Calculated properties

With harmonic transition-state theory on optB88-vdW//rev-vdW-DF2, we obtain for Rh(CH₂CHCH₂)₃* → Rh(CH₂CHCH₂)₂* + CH₂CHCH₂* on NH/Rh(111) (NH precoverage = 5.7 nm⁻²) (supercell area of 1.57 nm²) (remark: the same calculation in rev-vdW-DF2 missed its lab check on clean surfaces' barriers; no saddle, and the path may rise further; may be too fast, as any rise to the separated fragments isn't counted) a lg(k_fwd/s⁻¹) at 200 °C of 4.2, a lg(k_fwd/s⁻¹) at 300 °C of 5.7 and a lg(k_fwd/s⁻¹) at 400 °C of 6.8.

With harmonic transition-state theory on rev-vdW-DF2, we obtain for the reaction Ru(acac)* → Ru(CH3C(O)CHC(CH2)O)* + H* on Ru(10-15) (acac: acetylacetonate) (remark: this method missed its lab check on barriers) a lg(k_fwd/s⁻¹) at 200 °C of 10.1, a lg(k_fwd/s⁻¹) at 300 °C of 10.5, a lg(k_fwd/s⁻¹) at 400 °C of 10.7 and a log10 of the site-normalized backward rate constant in s⁻¹ at unit coverages, 300 °C of 3.9.

With harmonic transition-state theory on optB88-vdW//rev-vdW-DF2, we obtain for the elementary step Al(CH₃)₃* → Al(CH₃)₂* + CH₃* on Mo(110) at an Br precoverage of 5.3 nm⁻² (supercell area of 1.12 nm²) (remark: the same calculation in rev-vdW-DF2 missed its lab check on clean surfaces' barriers; the layer rearranges into a higher form than its reference, and a lower one may exist; an adsorbed state may be short-lived; may be too fast, as any rise to the separated fragments isn't counted) a lg(k_fwd/s⁻¹) at 200 °C of 10.1, a lg(k_fwd/s⁻¹) at 300 °C of 10.5 and a lg(k_fwd/s⁻¹) at 400 °C of 10.8.

With harmonic transition-state theory on RPBE//rev-vdW-DF2, we obtain for HCO(ads) → CO(ads) + H(ads) on C54-TiSi₂(131) (Si/Ti termination, a < b < c) a lg(k_fwd/s⁻¹) at 200 °C of 7.5, a lg(k_fwd/s⁻¹) at 300 °C of 8.5, a lg(k_fwd/s⁻¹) at 400 °C of 9.3 and a log10 of the site-normalized backward rate constant in s⁻¹ at unit coverages, 300 °C of 9.7.

Calculations on CH₃N(CH₃)CH₂C(CH₃)O* → CH₃N(CH₃)CH₂C(CH₂)O* + H* on Cu(111) with harmonic transition-state theory on rev-vdW-DF2 (remark: this method missed its lab check on barriers) yield a lg(k_fwd/s⁻¹) at 200 °C of 3.9, a lg(k_fwd/s⁻¹) at 300 °C of 5.3, a lg(k_fwd/s⁻¹) at 400 °C of 6.3, a log10 of the site-normalized backward rate constant in s⁻¹ at unit coverages, 300 °C of 7.5 and a common logarithm of the reaction probability per molecule striking the surface from the gas at 300 °C of -5.6.

Calculations on the reaction AlH3(N(CH3)3)* → AlH2(N(CH3)3)* + H* on Al/Ni-terminated NiAl(110) precovered with 6.4 Cl per nm² (0.94 nm² cell) with harmonic transition-state theory on rev-vdW-DF2 (remark: this method missed its lab check on clean surfaces' barriers; the layer rearranges into a higher form than its reference, and a lower one may exist; the search may have missed a lower arrangement of the layer; may be too fast, as any rise to the separated fragments isn't counted) yield a lg(k_fwd/s⁻¹) at 200 °C of 11.1, a lg(k_fwd/s⁻¹) at 300 °C of 11.5, a lg(k_fwd/s⁻¹) at 400 °C of 11.8 and a log10 of the reactive uptake coefficient at 300 °C, excluding site blocking by the layer of 0.0.

Calculations on the conversion of adsorbed Ir(CH₂CHCH₂)₂ and adsorbed oxygen into adsorbed Ir(CH₂CHCH₂)(CH₂CCH₂) and adsorbed OH on Ir(211) with harmonic transition-state theory on r2SCAN+rVV10//rev-vdW-DF2 (remark: the same calculation in rev-vdW-DF2 missed its lab check on barriers) yield a log10 k_fwd (s⁻¹ per site, unit coverages) at 200 °C of -5.6, a log10 k_fwd (s⁻¹ per site, unit coverages) at 300 °C of -2.6, a log10 k_fwd (s⁻¹ per site, unit coverages) at 400 °C of -0.4 and a log10 of the site-normalized backward rate constant in s⁻¹ at unit coverages, 300 °C of -4.5.

With harmonic transition-state theory on RPBE//rev-vdW-DF2, we obtain for the reaction AlCl* + H* → Al* + HCl* on Al/Rh-terminated RhAl(110) (remark: no saddle, and the path may rise further) a log10 k_fwd (s⁻¹ per site, unit coverages) at 200 °C of -11.1, a log10 k_fwd (s⁻¹ per site, unit coverages) at 300 °C of -6.8, a log10 k_fwd (s⁻¹ per site, unit coverages) at 400 °C of -3.8 and a log10 of the site-normalized backward rate constant in s⁻¹ at unit coverages, 300 °C of 12.6.

Calculations on CH₃NCH₂* dissociation to CH₃NCH* + H* on the IrAl(110) surface exposing both Al and Ir with harmonic transition-state theory on rev-vdW-DF2 (remark: this method missed its lab check on barriers; the saddle has no imaginary mode on a rigid slab) yield a lg(k_fwd/s⁻¹) at 200 °C of 8.7, a lg(k_fwd/s⁻¹) at 300 °C of 9.4, a lg(k_fwd/s⁻¹) at 400 °C of 10.0, a log10 of the site-normalized backward rate constant in s⁻¹ at unit coverages, 300 °C of 3.9 and a common logarithm of the reaction probability per molecule striking the surface from the gas at 300 °C of 0.0.

Calculations on MoO(NH)Cl₂* → MoOCl₂* + NH* on the Mo/N-terminated β-Mo₂N(001) surface with harmonic transition-state theory on optB88-vdW//rev-vdW-DF2 (remark: the same calculation in rev-vdW-DF2 missed its lab check on barriers) yield a lg(k_fwd/s⁻¹) at 200 °C of -1.4, a lg(k_fwd/s⁻¹) at 300 °C of 1.1, a lg(k_fwd/s⁻¹) at 400 °C of 2.9 and a log10 of the site-normalized backward rate constant in s⁻¹ at unit coverages, 300 °C of 4.1.

With harmonic transition-state theory on r2SCAN+rVV10//rev-vdW-DF2, we obtain for the elementary step AlH₂Br* + * → AlH₂* + Br* on Al₃Ta(110) with Al termination (remark: the same calculation in rev-vdW-DF2 missed its lab check on barriers) a lg(k_fwd/s⁻¹) at 200 °C of 5.6, a lg(k_fwd/s⁻¹) at 300 °C of 6.9, a lg(k_fwd/s⁻¹) at 400 °C of 7.8, a log10 of the site-normalized backward rate constant in s⁻¹ at unit coverages, 300 °C of 11.1 and a common logarithm of the reaction probability per molecule striking the surface from the gas at 300 °C of 0.0.

Calculations on the reaction HiPr-amd* → iPr-amd* + H* on Al-terminated θ-CuAl2(001) (HiPr-amd: N,N'-diisopropylacetamidine, iPr-amd: N,N'-diisopropylacetamidinate) with harmonic transition-state theory on rev-vdW-DF2 (remark: this method missed its lab check on barriers) yield a lg(k_fwd/s⁻¹) at 200 °C of 3.8, a lg(k_fwd/s⁻¹) at 300 °C of 5.6, a lg(k_fwd/s⁻¹) at 400 °C of 6.8, a log10 of the site-normalized backward rate constant in s⁻¹ at unit coverages, 300 °C of 1.5 and a common logarithm of the reaction probability per molecule striking the surface from the gas at 300 °C of -0.1.

With harmonic transition-state theory on optB88-vdW//rev-vdW-DF2, we obtain for the elementary step *NH → *H + *N on the Si-terminated (10-12) surface of NbSi₂ (remark: the same calculation in rev-vdW-DF2 missed its lab check on barriers; the surface itself rearranges) a lg(k_fwd/s⁻¹) at 200 °C of -0.9, a lg(k_fwd/s⁻¹) at 300 °C of 1.6, a lg(k_fwd/s⁻¹) at 400 °C of 3.3 and a log10 of the site-normalized backward rate constant in s⁻¹ at unit coverages, 300 °C of 2.1.

Calculations on the reaction Ir(cyclo[CCH2CH2CHCHCH2CH2CH])* → Ir* + cyclo[CCH2CH2CHCHCH2CH2CH]* on Si-terminated IrSi(011) (axes b < a < c) with harmonic transition-state theory on RPBE//rev-vdW-DF2 (remark: only an estimate, as no saddle converged) yield a lg(k_fwd/s⁻¹) at 200 °C of -5.9, a lg(k_fwd/s⁻¹) at 300 °C of -2.6, a lg(k_fwd/s⁻¹) at 400 °C of -0.2 and a log10 of the site-normalized backward rate constant in s⁻¹ at unit coverages, 300 °C of 13.1.

Calculations on the reaction CoCp(CO)* → Co(CO)* + (Cp)* on Al/Co-terminated CoAl(110) with harmonic transition-state theory on RPBE//rev-vdW-DF2 (remark: may include the slab's own magnetism; DFT didn't follow the whole path) yield a lg(k_fwd/s⁻¹) at 200 °C of -1.2, a lg(k_fwd/s⁻¹) at 300 °C of 1.3, a lg(k_fwd/s⁻¹) at 400 °C of 3.1 and a log10 of the site-normalized backward rate constant in s⁻¹ at unit coverages, 300 °C of 8.5.